Simulation summary

When interstitial O in the near-interface region of the Al2SiO5/GaN(0001) system (0.0 Å into the amorphous Al2SiO5 from interface 2, the N face, (000-1), of GaN against Al2SiO5, bonded to 1 Al + 3 Ga at charge +2, bonded to 1 Ga + 2 Si at charge -2, Fermi level at the VBM of GaN, against O2 molecules) is calculated with DFT-HSE06 (remark: one site in one model; not checked against measurements), the formation energy (charge 0) is -0.20 eV, the formation energy (charge -1) is 2.74 eV and the formation energy (charge -2) is 5.02 eV. When an O vacancy holding one H in amorphous In-Sb oxide (In:Sb = 5:1) (averaged across sites, EF at the CBM, relative to half the O2 and half the H2 energies) is calculated with HSE06 (relaxed in HSE06) (remark: a learned potential made the glass; not checked against measurements), the formation energy (charge +1) is 2.69 eV. We ran rev-vdW-DF2 on cyclo[C(CH2CH3)(O)CHCHCHCH] adsorbed on Ir(100) (remark: this method missed its lab check) and found that its formation energy (against CH4(g), H2O(g) and H2(g)) is 4.89 eV. We ran optB88-vdW//rev-vdW-DF2 on CH2CH2OH adsorbed on Ru(0001) with a precoverage of 9.8 CO nm⁻² (1.02 nm² of surface per periodic cell) (remark: the same calculation in rev-vdW-DF2 missed its lab check on clean surfaces) and found that its formation energy (against CH4(g), H2O(g) and H2(g)) is 1.14 eV and its change in adsorption energy from the clean surface (positive if weaker) is -0.08 eV. We ran DFT-r2SCAN on interstitial H in the near-interface region of the HfO2/GaN(0001) system (1.1 Å into the amorphous HfO2 from interface 1, the Ga face, (0001), of GaN against HfO2, bonded to 1 O at charge +1, bonded to 1 Ga + 1 Hf at charge -1, Fermi level at the VBM of GaN, against H2 molecules) (remark: one site in one model; its depth differs with its charge; not checked against measurements) and found that its formation energy (charge -1) is 3.35 eV. When O_i defect in amorphous In-Ga oxide, cation ratio In:Ga = 1:1 (site where it relaxes to a peroxide ion at charge 0, O bonded to In (2.26, 2.31, 2.41 Å) and its partner O to In (2.16, 2.30 Å), EF at the conduction band bottom, against ½O2) is calculated with DFT-r2SCAN (remark: a learned potential made the glass; not checked against measurements, and a related check on crystals missed; one site in one model), the formation energy (charge 0) is 0.88 eV and the formation energy (charge -2) is -1.11 eV. When atomic Si adsorbed on Ni-terminated δ-Ni2Si(100) (axes b < a < c) precovered with 3.8 SiCl per nm² (1.05 nm² cell) is calculated with optB88-vdW//rev-vdW-DF2 (remark: the same calculation in rev-vdW-DF2 missed its lab check on clean surfaces), the formation energy (against SiH4(g) and H2(g)) is -0.58 eV. We ran HISS on O_i defect in amorphous In-Zn oxide, cation ratio In:Zn = 2:1 (at a site where it rests at charge 0 as a peroxide ion, with O bonded to In at 2.16 Å, In at 2.36 Å, In at 2.43 Å, In at 2.57 Å, and O bonded to In at 2.20 Å, In at 2.31 Å, Fermi level at the conduction band minimum, against ½O2) (remark: a learned potential made the glass; not checked against measurements, and a related check on crystals missed; one site in one model; includes a lasting rearrangement of the glass) and found that its formation energy (charge 0) is 0.85 eV. When CCHCC adsorbed on Al/Ru-terminated RuAl(110) is calculated with optB88-vdW//rev-vdW-DF2 (remark: the same calculation in rev-vdW-DF2 missed its lab check), the formation energy (against CH4(g) and H2(g)) is 5.39 eV. When Al(CH3CH(CH2)CH3)(acac) adsorbed on Al-terminated NiAl(100) (acac: acetylacetonate) is calculated with rev-vdW-DF2 (remark: this method missed its lab check), the formation energy (against Al(s), CH4(g), H2O(g) and H2(g)) is 2.94 eV. We ran RPBE//rev-vdW-DF2 on NH2 adsorbed on Mo(321) precovered with 10.8 F per nm² (1.11 nm² cell) (remark: the same calculation in rev-vdW-DF2 missed its lab check on clean surfaces) and found that its formation energy (against NH3(g) and H2(g)) is -0.06 eV and its change in adsorption energy from the clean surface (positive if weaker) is 1.26 eV. When Cu(C2H5) adsorbed on Al/Cu-terminated η2-CuAl(001) (axes b < c < a) is calculated with r2SCAN+rVV10//rev-vdW-DF2 (remark: the same calculation in rev-vdW-DF2 missed its lab check), the formation energy (against Cu(s), CH4(g) and H2(g)) is 1.32 eV. When CCHCH2CHCCHC* on Pt(111) is calculated with r2SCAN+rVV10//rev-vdW-DF2 (remark: the same calculation in rev-vdW-DF2 missed its lab check), the formation energy (against CH4(g) and H2(g)) is 7.30 eV. When H interstitial (H_i) near the interface, o-HfO2(100) on a-SiO2 (6.1 Å into the orthorhombic HfO2 from interface 2, bonded to 1 O at charge +1, bonded to 2 Hf at charge -1, Fermi level at the VBM of orthorhombic HfO2, against H2 molecules) is calculated with DFT-r2SCAN (remark: one site in one model; not checked against measurements), the formation energy (charge -1) is 4.37 eV. When a near-interface V_Ga for SiO2 on polar-face GaN (depth 6.0 Å in GaN, interface 1, Ga-polar (0001) surface of GaN facing SiO2, 4 N first neighbours, Fermi level at GaN VBM, relative to α-Ga) is calculated with DFT-HSE06 (remark: one site in one model; the defect moves or rebonds away from this site; not converged with the cell's size; an unsure charge correction; a hybrid's energy for a metal is a doubtful reference; not checked against measurements), the formation energy (charge +4) is 4.19 eV and the formation energy (charge +3) is 4.49 eV. When an extra hydrogen atom in an interstitial position near the boundary between SiO2 (amorphous) and MoS2 (monolayer) (0.4 Å into the monolayer MoS2 from interface 2, bonded to 1 O at charge +1, bonded to 1 S at charge -1, Fermi level at the VBM of monolayer MoS2, against H2 molecules) is calculated with r2SCAN+rVV10 (remark: one site in one model; not checked against measurements), the formation energy (charge +1) is -0.33 eV, the formation energy (charge 0) is 1.47 eV and the formation energy (charge -1) is 3.09 eV.